Calculated properties

formula; symmetry; case; functional; remark; isotropic ⁵¹V hyperfine coupling constant [MHz]; vanadium-51 axial hyperfine parameter b (with A∥ = a + 2b) [MHz]
MgO; Fm-3m; vanadium (V, which isn't a vacancy) on Mg's site, charge +1, spin 1, about D4h symmetry, nucleus: V with 6 O at 2.02 to 2.08 Å, part of the defect and with the most spin; HSE06; "transition-metal guests' couplings missed their lab check; the orbital term is left out, and may be large"; -128; 53.4